Relaxed structures from a DFT study of a Ga vacancy near the interface of pseudomorphic Al0.25Ga0.75N on GaN(0001)

They can include metastable forms and reference structures, such as a clean host or a free molecule. Learned potentials proposed many of the starting structures, and made any amorphous part.

A periodic cell (Al20Ga139N160, charge +2, net moment 1 μB), relaxed in r2SCAN:
319
Lattice="12.7344 0 0 0 11.0283 0 0 0 25.7721" pbc="T T T"
N 3.189 1.816 0.667
N 6.366 1.836 0.703
N 9.552 1.837 0.667
N 12.732 1.823 0.719
N 4.789 4.587 0.707
N 7.964 4.594 0.705
N 11.138 4.603 0.707
N 3.177 7.35 0.709
N 6.353 7.346 0.662
N 12.716 7.342 0.655
N 9.525 7.364 0.723
N 1.584 10.1 0.713
N 4.767 10.094 0.709
N 7.95 10.111 0.71
N 11.135 10.101 0.702
N 1.599 4.58 0.903
Ga 4.78 0.915 1.347
Ga 7.954 0.922 1.347
Ga 3.217 3.643 1.328
Ga 12.711 3.67 1.345
Ga 1.569 6.443 1.335
Ga 1.631 0.914 1.376
Ga 11.102 0.906 1.372
Ga 6.374 3.668 1.353
Ga 9.538 3.663 1.353
Ga 4.798 6.4 1.37
Ga 7.94 6.428 1.359
Ga 11.115 6.444 1.373
Ga 3.18 9.21 1.385
Ga 6.365 9.177 1.352
Ga 9.53 9.195 1.371
Ga 12.723 9.184 1.357
N 1.592 0.912 3.303
N 4.775 0.911 3.293
N 7.96 0.918 3.293
N 11.138 0.913 3.3
N 3.191 3.662 3.293
N 6.369 3.671 3.298
N 9.55 3.671 3.293
N 12.724 3.666 3.291
N 1.585 6.438 3.283
N 4.772 6.429 3.3
N 7.95 6.429 3.3
N 11.136 6.432 3.301
N 3.18 9.185 3.308
N 6.365 9.182 3.295
N 9.547 9.19 3.307
N 12.729 9.182 3.293
Ga 6.367 1.834 3.943
Ga 12.732 1.83 3.949
Ga 1.596 4.586 3.927
Ga 4.778 4.585 3.946
Ga 7.956 4.59 3.947
Ga 11.136 4.59 3.948
Ga 3.182 7.345 3.95
Ga 4.78 10.106 3.95
Ga 7.953 10.11 3.947
Ga 3.19 1.831 3.952
Ga 9.544 1.836 3.952
Ga 12.729 7.348 3.952
Ga 6.365 7.35 3.954
Ga 9.539 7.351 3.951
Ga 1.585 10.101 3.955
Ga 11.138 10.102 3.954
N -0.001 1.834 5.889
N 3.183 1.833 5.892
N 6.367 1.833 5.889
N 9.551 1.834 5.892
N 1.591 4.591 5.876
N 4.775 4.591 5.89
N 7.959 4.591 5.891
N 11.142 4.591 5.889
N 3.181 7.346 5.889
N 6.365 7.348 5.894
N 9.549 7.349 5.892
N 12.733 7.348 5.891
N 1.589 10.104 5.893
N 4.774 10.104 5.891
N 7.957 10.106 5.891
N 11.142 10.105 5.893
Ga 1.591 0.915 6.537
Ga 4.777 0.915 6.537
Ga 7.957 0.915 6.537
Ga 11.142 0.915 6.538
Ga 0.001 3.674 6.534
Ga 3.182 3.673 6.532
Ga 6.367 3.671 6.536
Ga 9.55 3.672 6.537
Ga 1.59 6.425 6.534
Ga 4.774 6.427 6.537
Ga 7.957 6.428 6.537
Ga 11.14 6.429 6.537
Ga 3.183 9.185 6.538
Ga 6.366 9.187 6.538
Ga 9.548 9.187 6.538
Ga 12.732 9.185 6.54
N 1.591 0.915 8.482
N 4.776 0.915 8.482
N 7.96 0.916 8.482
N 11.143 0.915 8.483
N 0.001 3.673 8.482
N 3.183 3.673 8.479
N 6.368 3.672 8.484
N 9.552 3.673 8.482
N 1.591 6.428 8.48
N 4.774 6.429 8.482
N 7.959 6.43 8.483
N 11.142 6.429 8.482
N 0 9.186 8.484
N 3.183 9.186 8.484
N 6.367 9.187 8.483
N 9.551 9.187 8.486
Ga 0.001 1.834 9.124
Ga 3.184 1.835 9.12
Ga 6.368 1.833 9.123
Ga 9.551 1.835 9.122
Ga 1.594 4.592 9.124
Ga 4.774 4.592 9.122
Ga 7.961 4.592 9.123
Ga 11.143 4.592 9.124
Ga 0 7.348 9.122
Ga 3.183 7.347 9.123
Ga 6.367 7.349 9.121
Ga 9.551 7.348 9.124
Ga 1.591 10.106 9.124
Ga 4.777 10.106 9.124
Ga 7.958 10.107 9.125
Ga 11.144 10.107 9.125
N 0.001 1.833 11.075
N 3.185 1.835 11.069
N 6.37 1.832 11.074
N 9.553 1.835 11.07
N 1.596 4.594 11.076
N 4.775 4.593 11.074
N 7.964 4.594 11.075
N 11.143 4.594 11.076
N 0.002 7.35 11.071
N 3.184 7.347 11.075
N 6.369 7.35 11.069
N 9.553 7.347 11.076
N 1.591 10.107 11.075
N 4.779 10.107 11.075
N 7.959 10.108 11.076
N 11.146 10.108 11.076
Ga 1.595 0.917 11.711
Ga 4.777 0.916 11.71
Ga 7.963 0.918 11.713
Ga 11.143 0.918 11.713
Ga 0.002 3.673 11.702
Ga 3.186 3.671 11.711
Ga 6.37 3.673 11.698
Ga 9.553 3.671 11.712
Ga 1.592 6.431 11.713
Ga 4.779 6.432 11.709
Ga 7.959 6.431 11.712
Ga 11.145 6.431 11.712
Ga 0.001 9.186 11.713
Ga 3.185 9.188 11.701
Ga 6.369 9.186 11.712
Ga 9.552 9.188 11.703
N 6.373 3.673 13.645
N 3.185 9.189 13.649
N 1.624 0.933 13.671
N 4.749 0.933 13.67
N 7.994 0.936 13.673
N 11.114 0.935 13.674
N 3.187 3.637 13.672
N 9.555 3.638 13.673
N 0.003 3.673 13.651
N 1.563 6.449 13.674
N 7.93 6.449 13.672
N 11.175 6.45 13.673
N 4.809 6.451 13.669
N 0.002 9.154 13.674
N 6.37 9.153 13.672
N 9.553 9.19 13.651
Ga 0.003 1.834 14.281
Al 3.188 1.831 14.264
Ga 6.371 1.836 14.28
Al 9.555 1.836 14.273
Ga 1.595 4.592 14.279
Ga 4.783 4.595 14.273
Ga 7.963 4.593 14.28
Ga 11.145 4.594 14.28
Al 0.001 7.352 14.268
Ga 3.188 7.352 14.278
Al 6.37 7.351 14.269
Ga 9.552 7.352 14.281
Ga 1.595 10.107 14.284
Ga 4.778 10.107 14.282
Ga 7.961 10.109 14.282
Ga 11.145 10.109 14.284
N 3.189 1.825 16.16
N 9.558 1.837 16.173
N 0.004 1.87 16.245
N 6.372 1.872 16.241
N 1.568 4.574 16.245
N 4.82 4.579 16.231
N 7.936 4.575 16.241
N 11.177 4.578 16.244
N -0.001 7.354 16.167
N 3.189 7.389 16.241
N 6.37 7.351 16.167
N 9.551 7.39 16.244
N 1.625 10.09 16.249
N 4.747 10.088 16.243
N 7.992 10.093 16.243
N 11.115 10.094 16.248
Ga 1.602 0.921 16.837
Ga 4.777 0.918 16.835
Ga 7.968 0.923 16.838
Ga 11.142 0.923 16.843
Al 0.001 3.672 16.823
Ga 3.205 3.658 16.807
Al 6.375 3.674 16.831
Ga 9.554 3.669 16.836
Ga 1.589 6.442 16.819
Ga 4.785 6.434 16.831
Ga 7.954 6.434 16.832
Ga 11.147 6.439 16.829
Ga 0.001 9.184 16.837
Al 3.188 9.189 16.835
Ga 6.37 9.182 16.835
Al 9.551 9.194 16.833
N 0.001 3.675 18.728
N 6.38 3.674 18.727
N 3.185 9.188 18.741
N 9.552 9.2 18.732
N 1.626 0.938 18.812
N 4.753 0.93 18.799
N 8 0.942 18.803
N 11.121 0.941 18.82
N 3.22 3.616 18.758
N 9.559 3.64 18.807
N 4.807 6.449 18.801
N 7.923 6.45 18.797
N 1.559 6.457 18.79
N 11.169 6.458 18.799
N 0 9.151 18.809
N 6.37 9.151 18.8
Ga 1.635 4.573 19.293
Ga 0.009 1.849 19.393
Al 3.199 1.832 19.391
Ga 6.373 1.844 19.396
Al 9.555 1.84 19.399
Ga 4.794 4.583 19.389
Ga 7.958 4.592 19.395
Ga 11.148 4.602 19.374
Al 12.728 7.349 19.38
Ga 3.188 7.354 19.377
Al 6.367 7.353 19.39
Ga 9.537 7.368 19.379
Ga 1.598 10.104 19.394
Ga 4.778 10.105 19.396
Ga 7.961 10.113 19.393
Ga 11.138 10.105 19.397
N 1.65 4.539 21.22
N 3.193 1.822 21.282
N 9.563 1.842 21.3
N 4.829 4.573 21.348
N 12.723 7.334 21.298
N 6.358 7.355 21.287
N 9.521 7.415 21.342
N 0.017 1.919 21.419
N 6.37 1.876 21.362
N 7.945 4.576 21.364
N 11.193 4.6 21.372
N 3.166 7.367 21.388
N 1.62 10.084 21.372
N 4.737 10.077 21.366
N 7.982 10.104 21.359
N 11.117 10.095 21.375
Al 0.087 3.758 21.797
Ga 1.588 6.348 21.799
Ga 1.62 0.923 21.944
Ga 11.146 0.933 21.944
Ga 4.79 6.416 21.936
Ga 7.94 6.437 21.947
Ga 11.087 6.472 21.944
Al 3.181 9.179 21.942
Ga 4.774 0.918 21.959
Ga 7.964 0.932 21.96
Ga 3.217 3.651 21.997
Al 6.378 3.675 21.964
Ga 9.566 3.672 21.954
Ga 0.002 9.172 21.95
Ga 6.366 9.183 21.956
Al 9.533 9.21 21.951
N 0.169 4.702 23.595
N 0.757 5.808 23.645
N 1.645 0.895 23.92
N 4.748 0.92 23.921
N 11.118 0.932 23.921
N 8.003 0.963 23.923
N 3.27 3.568 23.891
N 9.603 3.643 23.921
N 6.393 3.681 23.859
N 4.83 6.429 23.908
N 7.891 6.442 23.909
N 10.981 6.549 23.916
N 0.006 9.09 23.924
N 6.366 9.142 23.925
N 3.182 9.167 23.853
N 9.511 9.228 23.851
Al 3.198 1.861 24.54
Ga 6.366 1.856 24.522
Al 9.553 1.851 24.549
Ga 4.746 4.545 24.526
Ga 7.953 4.591 24.529
Al 6.39 7.346 24.539
Ga 1.603 10.037 24.549
Ga 4.81 10.138 24.536
Ga 7.94 10.144 24.533
Ga 11.104 10.058 24.531
Ga 11.047 4.737 24.569
Al 12.523 7.336 24.576
Ga 9.426 7.419 24.55
Ga 3.499 7.495 24.643
Ga 0.026 1.482 24.651

A periodic cell (Al20Ga139N160, charge +2, net moment 1 μB), relaxed in r2SCAN:
319
Lattice="12.7344 0 0 0 11.0283 0 0 0 25.7721" pbc="T T T"
N 3.183 1.823 0.678
N 6.366 1.841 0.715
N 9.549 1.839 0.67
N 12.732 1.828 0.723
N 4.785 4.598 0.719
N 7.956 4.596 0.717
N 11.134 4.598 0.723
N 3.191 7.359 0.719
N 6.367 7.352 0.671
N 9.547 7.355 0.717
N 12.721 7.358 0.678
N 1.591 10.104 0.717
N 4.776 10.106 0.717
N 7.959 10.109 0.715
N 11.136 10.108 0.718
N 1.59 4.593 0.856
Ga 1.595 0.917 1.345
Ga 4.775 0.918 1.34
Ga 7.963 0.922 1.335
Ga 11.132 0.919 1.339
Ga 3.19 3.664 1.308
Ga 6.37 3.675 1.349
Ga 9.546 3.669 1.339
Ga 12.727 3.671 1.324
Ga 1.585 6.444 1.309
Ga 4.781 6.436 1.344
Ga 7.952 6.436 1.339
Ga 11.143 6.436 1.347
Ga 6.368 9.183 1.338
Ga 9.547 9.189 1.35
Ga 12.73 9.187 1.341
Ga 3.185 9.192 1.35
N 1.591 0.918 3.301
N 4.774 0.918 3.297
N 7.959 0.92 3.295
N 11.136 0.919 3.297
N 3.189 3.669 3.289
N 6.367 3.676 3.304
N 9.546 3.673 3.297
N 12.725 3.672 3.298
N 1.588 6.443 3.29
N 4.777 6.435 3.299
N 7.955 6.434 3.297
N 11.14 6.435 3.302
N 3.183 9.192 3.304
N 6.366 9.187 3.297
N 9.547 9.19 3.304
N 12.731 9.19 3.298
Ga 3.182 1.838 3.933
Ga 6.364 1.837 3.933
Ga 9.546 1.838 3.936
Ga 12.729 1.837 3.93
Ga 1.589 4.595 3.909
Ga 4.771 4.594 3.93
Ga 7.956 4.596 3.934
Ga 11.138 4.594 3.931
Ga 3.179 7.351 3.93
Ga 6.364 7.352 3.938
Ga 9.546 7.352 3.935
Ga 12.731 7.353 3.934
Ga 1.587 10.108 3.935
Ga 4.774 10.109 3.934
Ga 7.954 10.111 3.933
Ga 11.138 10.11 3.934
N -0.001 1.837 5.887
N 3.184 1.837 5.888
N 6.367 1.838 5.888
N 9.55 1.838 5.89
N 1.592 4.595 5.875
N 4.775 4.595 5.886
N 7.959 4.595 5.889
N 11.141 4.595 5.887
N -0.001 7.352 5.889
N 3.183 7.352 5.887
N 6.367 7.352 5.891
N 9.55 7.352 5.89
N 1.591 10.108 5.889
N 4.776 10.109 5.889
N 7.958 10.11 5.888
N 11.142 10.109 5.889
Ga 1.592 0.918 6.525
Ga 4.776 0.918 6.526
Ga 7.959 0.918 6.528
Ga 11.143 0.918 6.527
Ga 0.003 3.676 6.521
Ga 3.182 3.677 6.521
Ga 6.367 3.676 6.527
Ga 9.552 3.676 6.527
Ga 1.593 6.43 6.522
Ga 4.775 6.432 6.526
Ga 7.96 6.432 6.529
Ga 11.143 6.432 6.526
Ga 0 9.19 6.527
Ga 3.184 9.189 6.527
Ga 6.368 9.19 6.528
Ga 9.551 9.19 6.528
N 1.59 0.919 8.478
N 4.774 0.919 8.478
N 7.957 0.919 8.479
N 11.142 0.919 8.479
N -0.001 3.676 8.477
N 3.182 3.677 8.475
N 6.366 3.676 8.48
N 9.55 3.676 8.479
N 1.591 6.432 8.475
N 4.774 6.433 8.478
N 7.958 6.433 8.48
N 11.141 6.433 8.478
N 3.182 9.19 8.481
N 6.366 9.191 8.479
N 9.549 9.19 8.482
N 12.733 9.19 8.479
Ga 3.181 1.839 9.117
Ga 6.364 1.837 9.121
Ga 9.548 1.838 9.119
Ga 12.732 1.838 9.119
Ga 1.59 4.596 9.119
Ga 4.771 4.595 9.119
Ga 7.957 4.596 9.121
Ga 11.14 4.595 9.119
Ga 3.18 7.35 9.119
Ga 6.364 7.352 9.119
Ga 9.549 7.351 9.121
Ga 12.732 7.352 9.117
Ga 1.588 10.11 9.12
Ga 4.774 10.11 9.12
Ga 7.955 10.11 9.121
Ga 11.141 10.11 9.121
N 0 1.836 11.071
N 3.183 1.838 11.066
N 6.367 1.835 11.072
N 9.551 1.838 11.067
N 1.594 4.596 11.07
N 4.773 4.596 11.071
N 7.961 4.596 11.072
N 11.14 4.596 11.071
N 3.183 7.349 11.071
N 9.551 7.35 11.072
N 0 7.352 11.066
N 6.367 7.352 11.067
N 1.589 10.111 11.071
N 4.777 10.111 11.072
N 7.956 10.111 11.072
N 11.144 10.111 11.072
Ga 1.594 0.92 11.715
Ga 4.774 0.92 11.715
Ga 7.961 0.92 11.716
Ga 11.142 0.92 11.715
Ga 0 3.676 11.704
Ga 3.184 3.674 11.715
Ga 6.367 3.676 11.704
Ga 9.551 3.674 11.715
Ga 1.591 6.433 11.715
Ga 4.777 6.434 11.715
Ga 7.958 6.434 11.715
Ga 11.145 6.434 11.715
Ga 0 9.188 11.715
Ga 3.184 9.19 11.704
Ga 6.367 9.188 11.716
Ga 9.551 9.19 11.705
N -0.001 3.676 13.647
N 6.366 3.676 13.647
N 3.183 9.19 13.647
N 9.55 9.191 13.648
N 1.622 0.937 13.67
N 4.744 0.937 13.67
N 7.989 0.937 13.671
N 11.111 0.937 13.67
N 3.183 3.641 13.67
N 9.55 3.641 13.67
N 1.56 6.451 13.67
N 4.805 6.451 13.67
N 7.928 6.451 13.67
N 11.172 6.451 13.67
N -0.001 9.155 13.67
N 6.367 9.155 13.671
Ga -0.001 1.838 14.29
Al 3.183 1.838 14.277
Ga 6.366 1.838 14.291
Al 9.55 1.838 14.277
Ga 1.591 4.595 14.29
Ga 4.774 4.595 14.29
Ga 7.958 4.595 14.29
Ga 11.141 4.595 14.29
Al -0.001 7.352 14.277
Ga 3.183 7.352 14.29
Al 6.366 7.352 14.277
Ga 9.549 7.352 14.29
Ga 1.591 10.109 14.289
Ga 4.774 10.109 14.29
Ga 7.958 10.109 14.291
Ga 11.141 10.109 14.29
N 3.184 1.837 16.169
N 9.55 1.838 16.17
N -0.001 1.873 16.244
N 6.367 1.873 16.244
N 1.56 4.577 16.244
N 4.806 4.577 16.243
N 7.928 4.577 16.244
N 11.172 4.577 16.244
N 0 7.352 16.169
N 3.183 7.388 16.243
N 6.367 7.353 16.169
N 9.55 7.388 16.244
N 1.622 10.091 16.242
N 4.744 10.091 16.244
N 7.989 10.092 16.245
N 11.111 10.091 16.244
Ga 1.597 0.921 16.847
Ga 4.769 0.922 16.849
Ga 11.135 0.922 16.849
Al -0.001 3.676 16.844
Ga 3.183 3.668 16.848
Al 6.367 3.675 16.845
Ga 9.549 3.668 16.849
Ga 1.585 6.437 16.847
Ga 4.782 6.437 16.847
Ga 7.952 6.436 16.85
Ga 11.147 6.437 16.847
Ga -0.001 9.183 16.849
Al 3.183 9.19 16.844
Ga 6.366 9.183 16.85
Al 9.55 9.19 16.846
Ga 7.964 0.923 16.851
N -0.001 3.676 18.737
N 6.367 3.675 18.736
N 3.182 9.191 18.736
N 9.549 9.191 18.738
N 1.624 0.935 18.803
N 4.742 0.937 18.806
N 7.99 0.939 18.808
N 11.108 0.937 18.805
N 3.183 3.638 18.805
N 9.549 3.638 18.805
N 1.558 6.452 18.804
N 4.809 6.453 18.802
N 7.926 6.452 18.806
N 11.173 6.453 18.802
N 6.366 9.153 18.807
N 12.733 9.153 18.805
Ga 0 1.841 19.403
Al 3.182 1.836 19.405
Ga 6.365 1.845 19.411
Al 9.55 1.838 19.41
Ga 1.587 4.592 19.401
Ga 4.782 4.593 19.405
Ga 7.952 4.592 19.41
Ga 11.145 4.594 19.403
Ga 3.185 7.359 19.405
Al 6.366 7.352 19.408
Ga 9.549 7.359 19.41
Al 12.732 7.352 19.404
Ga 1.596 10.104 19.411
Ga 4.768 10.106 19.41
Ga 7.963 10.107 19.41
Ga 11.136 10.106 19.41
N 3.179 1.835 21.294
N 9.552 1.84 21.303
N 12.73 7.349 21.293
N 6.367 7.354 21.3
N 0.003 1.872 21.36
N 6.364 1.877 21.372
N 1.562 4.577 21.369
N 4.808 4.58 21.361
N 7.926 4.577 21.37
N 11.174 4.581 21.36
N 3.187 7.387 21.361
N 9.55 7.391 21.37
N 1.623 10.086 21.372
N 4.741 10.09 21.37
N 7.99 10.093 21.37
N 11.109 10.091 21.37
Al 0.006 3.679 21.947
Ga 1.597 0.919 21.969
Ga 4.764 0.923 21.971
Ga 7.964 0.925 21.971
Ga 11.139 0.924 21.971
Ga 3.175 3.673 21.961
Al 6.363 3.678 21.971
Ga 9.553 3.672 21.971
Ga 1.585 6.427 21.96
Ga 4.781 6.436 21.965
Ga 7.952 6.437 21.968
Ga 11.148 6.437 21.968
Al 3.182 9.184 21.971
Ga 6.366 9.184 21.968
Al 9.549 9.192 21.97
Ga 12.731 9.178 21.97
N 12.567 3.58 23.814
N 1.623 0.923 23.932
N 4.745 0.927 23.933
N 7.992 0.943 23.933
N 11.104 0.934 23.933
N 3.359 3.531 23.872
N 9.543 3.642 23.932
N 6.374 3.679 23.869
N 4.818 6.458 23.929
N 7.922 6.455 23.931
N 11.162 6.457 23.931
N 1.553 6.658 23.872
N 3.19 9.193 23.87
N 6.37 9.15 23.931
N 9.544 9.192 23.869
N 12.72 9.156 23.933
Ga 0.013 1.82 24.549
Ga 6.364 1.845 24.527
Al 9.551 1.843 24.537
Ga 4.79 4.614 24.543
Ga 7.954 4.598 24.531
Ga 11.135 4.615 24.549
Ga 3.208 7.353 24.544
Al 6.371 7.355 24.539
Ga 9.54 7.36 24.531
Ga 1.591 10.091 24.529
Ga 4.778 10.101 24.532
Ga 7.96 10.112 24.529
Ga 11.127 10.109 24.532
Al 3.174 1.798 24.558
Al 12.694 7.36 24.559

A periodic cell (Al20Ga139N160, charge +2, net moment 1 μB), relaxed in r2SCAN:
319
Lattice="12.7344 0 0 0 11.0283 0 0 0 25.7721" pbc="T T T"
N 1.551 4.628 0.415
N 3.179 1.831 0.648
N 6.365 1.842 0.703
N 9.545 1.843 0.659
N 12.732 1.828 0.706
N 4.768 4.597 0.678
N 7.946 4.603 0.699
N 11.123 4.609 0.704
N 6.356 7.349 0.658
N 3.189 7.362 0.704
N 9.539 7.355 0.706
N 12.709 7.36 0.662
N 1.589 10.11 0.703
N 4.776 10.107 0.7
N 7.954 10.108 0.704
N 11.126 10.107 0.703
Ga 4.807 0.894 1.349
Ga 7.967 0.915 1.337
Ga 11.108 0.902 1.337
Ga 9.519 3.668 1.336
Ga 7.948 6.443 1.34
Ga 11.122 6.446 1.348
Ga 4.781 6.455 1.346
Ga 6.373 9.181 1.34
Ga 12.711 9.211 1.339
Ga 1.573 0.907 1.354
Ga 3.346 3.572 1.385
Ga 12.552 3.585 1.384
Ga 6.395 3.667 1.35
Ga 1.571 6.634 1.371
Ga 3.189 9.215 1.351
Ga 9.538 9.187 1.35
N 1.59 0.919 3.29
N 4.766 0.923 3.286
N 7.954 0.922 3.286
N 11.137 0.923 3.286
N 0 3.681 3.276
N 3.171 3.676 3.267
N 6.356 3.678 3.288
N 9.544 3.675 3.285
N 1.583 6.428 3.267
N 4.772 6.431 3.285
N 7.95 6.435 3.288
N 11.135 6.437 3.292
N 3.179 9.189 3.293
N 6.361 9.189 3.288
N 9.544 9.192 3.296
N 12.73 9.189 3.287
Ga 6.367 1.837 3.941
Ga 9.543 1.838 3.942
Ga 12.728 1.824 3.945
Ga 1.581 4.599 3.933
Ga 4.784 4.607 3.949
Ga 7.955 4.6 3.94
Ga 11.121 4.607 3.944
Ga 3.191 7.356 3.944
Ga 6.368 7.356 3.944
Ga 9.539 7.357 3.941
Ga 12.712 7.359 3.948
Ga 1.585 10.103 3.944
Ga 4.775 10.106 3.943
Ga 7.954 10.112 3.939
Ga 11.133 10.11 3.94
Ga 3.176 1.82 3.954
N 3.179 1.841 5.884
N 6.362 1.839 5.883
N 9.547 1.838 5.885
N 12.732 1.841 5.881
N 1.589 4.595 5.867
N 4.768 4.594 5.882
N 7.954 4.595 5.883
N 11.14 4.594 5.881
N 3.178 7.351 5.88
N 6.361 7.352 5.886
N 9.546 7.352 5.886
N 12.733 7.351 5.883
N 1.588 10.11 5.885
N 4.771 10.11 5.884
N 7.954 10.11 5.884
N 11.14 10.11 5.884
Ga 1.587 0.918 6.536
Ga 4.775 0.918 6.535
Ga 7.955 0.918 6.533
Ga 11.137 0.919 6.533
Ga 3.178 3.678 6.536
Ga 6.365 3.675 6.535
Ga 9.545 3.675 6.533
Ga 12.73 3.677 6.534
Ga 1.588 6.433 6.534
Ga 4.772 6.435 6.535
Ga 7.955 6.433 6.534
Ga 11.136 6.434 6.534
Ga 3.18 9.191 6.535
Ga 6.364 9.191 6.534
Ga 9.546 9.191 6.533
Ga 12.73 9.192 6.534
N 1.589 0.919 8.478
N 4.772 0.919 8.478
N 7.956 0.919 8.478
N 11.141 0.919 8.477
N -0.001 3.677 8.478
N 3.179 3.677 8.476
N 6.363 3.676 8.48
N 9.548 3.677 8.477
N 1.59 6.431 8.476
N 4.771 6.432 8.478
N 7.956 6.433 8.478
N 11.14 6.433 8.477
N 3.181 9.189 8.48
N 6.364 9.19 8.479
N 9.548 9.191 8.48
N 12.732 9.19 8.478
Ga 3.181 1.838 9.123
Ga 6.365 1.836 9.125
Ga 9.548 1.838 9.121
Ga 12.732 1.837 9.125
Ga 1.59 4.596 9.127
Ga 4.772 4.595 9.126
Ga 7.958 4.596 9.124
Ga 11.139 4.596 9.124
Ga 3.181 7.35 9.125
Ga 6.365 7.352 9.122
Ga 9.548 7.351 9.123
Ga 12.732 7.352 9.122
Ga 1.588 10.109 9.125
Ga 4.774 10.109 9.125
Ga 7.955 10.11 9.124
Ga 11.141 10.11 9.124
N 0 1.835 11.074
N 3.183 1.838 11.07
N 6.366 1.835 11.075
N 9.55 1.837 11.068
N 1.594 4.595 11.075
N 4.771 4.595 11.075
N 7.96 4.595 11.074
N 11.14 4.595 11.073
N 3.182 7.348 11.074
N 9.55 7.349 11.073
N 0 7.351 11.068
N 6.366 7.351 11.069
N 1.589 10.11 11.074
N 4.776 10.11 11.074
N 7.956 10.11 11.073
N 11.145 10.11 11.073
Ga 1.593 0.919 11.717
Ga 4.773 0.919 11.717
Ga 7.96 0.919 11.715
Ga 11.14 0.919 11.715
Ga -0.001 3.675 11.706
Ga 3.183 3.673 11.718
Ga 6.366 3.675 11.706
Ga 9.55 3.673 11.715
Ga 1.589 6.433 11.717
Ga 4.776 6.433 11.716
Ga 7.957 6.433 11.715
Ga 11.143 6.433 11.715
Ga -0.001 9.188 11.715
Ga 3.182 9.19 11.705
Ga 6.366 9.188 11.715
Ga 9.55 9.189 11.704
N 9.552 9.189 13.649
N 1.624 0.936 13.675
N 4.744 0.936 13.676
N 7.991 0.936 13.673
N 11.113 0.936 13.673
N 3.184 3.639 13.677
N 9.552 3.639 13.672
N 0.001 3.675 13.651
N 6.367 3.675 13.652
N 1.561 6.449 13.675
N 4.807 6.449 13.675
N 7.929 6.45 13.672
N 11.174 6.45 13.672
N 0.001 9.153 13.673
N 3.183 9.189 13.65
N 6.367 9.153 13.673
Ga 0 1.837 14.288
Al 3.184 1.836 14.278
Ga 6.369 1.836 14.287
Al 9.553 1.837 14.275
Ga 1.592 4.594 14.289
Ga 4.776 4.594 14.29
Ga 7.961 4.594 14.286
Ga 11.143 4.595 14.287
Al 0 7.351 14.275
Ga 3.184 7.352 14.287
Al 6.369 7.351 14.274
Ga 9.552 7.351 14.287
Ga 1.592 10.107 14.288
Ga 4.776 10.107 14.287
Ga 7.961 10.108 14.286
Ga 11.143 10.108 14.287
N 3.185 1.837 16.178
N 9.555 1.837 16.171
N 0.002 1.872 16.248
N 6.37 1.871 16.247
N 7.932 4.575 16.245
N 11.177 4.576 16.246
N 0.002 7.351 16.171
N 3.185 7.387 16.247
N 6.37 7.351 16.17
N 9.554 7.386 16.245
N 1.624 10.089 16.248
N 4.746 10.089 16.247
N 7.993 10.09 16.245
N 11.114 10.09 16.246
N 1.564 4.575 16.252
N 4.808 4.575 16.254
Ga 1.596 0.918 16.844
Ga 4.774 0.918 16.84
Ga 7.971 0.92 16.841
Ga 11.139 0.92 16.845
Al 0 3.674 16.84
Ga 3.184 3.668 16.844
Al 6.374 3.673 16.835
Ga 9.556 3.668 16.844
Ga 1.586 6.438 16.842
Ga 4.783 6.44 16.839
Ga 7.957 6.435 16.842
Ga 11.151 6.435 16.846
Ga 0 9.18 16.846
Al 3.184 9.188 16.841
Ga 6.371 9.182 16.841
Al 9.554 9.188 16.839
N 0.003 3.674 18.739
N 6.377 3.672 18.736
N 3.184 9.186 18.739
N 9.555 9.189 18.735
N 1.626 0.934 18.811
N 4.748 0.933 18.808
N 7.998 0.937 18.804
N 11.115 0.937 18.807
N 3.187 3.637 18.828
N 9.558 3.636 18.806
N 11.18 6.45 18.807
N 1.56 6.451 18.807
N 4.81 6.456 18.806
N 7.93 6.45 18.804
N 0.002 9.148 18.809
N 6.371 9.151 18.804
Ga 0 1.845 19.407
Al 3.187 1.822 19.381
Ga 6.377 1.838 19.394
Al 9.557 1.837 19.402
Ga 1.573 4.601 19.387
Ga 4.801 4.6 19.365
Ga 7.966 4.593 19.399
Ga 11.152 4.592 19.409
Al 0.001 7.349 19.41
Ga 3.18 7.356 19.408
Al 6.375 7.353 19.397
Ga 9.556 7.357 19.4
Ga 1.596 10.099 19.402
Ga 4.774 10.097 19.397
Ga 7.971 10.104 19.397
Ga 11.14 10.104 19.402
N 3.192 1.828 21.309
N 9.557 1.838 21.297
N 0.007 7.341 21.303
N 6.371 7.349 21.294
N 0.008 1.88 21.371
N 6.373 1.872 21.363
N 1.569 4.575 21.386
N 4.826 4.582 21.367
N 7.933 4.574 21.365
N 11.189 4.576 21.371
N 3.181 7.383 21.372
N 9.552 7.389 21.364
N 1.626 10.088 21.371
N 4.744 10.085 21.365
N 7.995 10.089 21.363
N 11.112 10.089 21.366
Ga 3.194 3.68 21.757
Ga 4.792 0.908 21.946
Ga 4.782 6.456 21.948
Ga 1.583 0.913 21.952
Ga 7.978 0.918 21.957
Ga 11.141 0.921 21.964
Al 0.011 3.678 22.011
Al 6.387 3.666 21.95
Ga 9.565 3.669 21.962
Ga 1.584 6.426 22.024
Ga 7.96 6.436 21.956
Ga 11.15 6.435 21.963
Al 3.183 9.185 21.963
Ga 6.376 9.181 21.951
Al 9.553 9.188 21.96
Ga 12.73 9.173 21.96
N 1.624 0.941 23.922
N 4.761 0.929 23.916
N 7.995 0.937 23.922
N 11.102 0.93 23.928
N 9.539 3.639 23.926
N 12.665 3.637 23.871
N 6.369 3.664 23.853
N 1.546 6.546 23.939
N 4.802 6.45 23.919
N 7.917 6.452 23.921
N 11.162 6.458 23.928
N 6.372 9.144 23.918
N 3.191 9.199 23.864
N 9.543 9.187 23.859
N 12.717 9.159 23.926
Ga 6.386 1.834 24.524
Al 9.553 1.841 24.525
Ga 12.722 1.86 24.512
Ga 4.86 4.633 24.515
Ga 7.974 4.604 24.515
Ga 11.16 4.599 24.506
Ga 3.162 7.35 24.511
Al 6.376 7.356 24.53
Ga 9.545 7.358 24.519
Al 12.717 7.351 24.522
Ga 1.58 10.077 24.515
Ga 4.787 10.075 24.517
Ga 7.967 10.106 24.52
Ga 11.124 10.108 24.515
Al 3.194 1.656 24.566
N 1.692 4.562 25.001
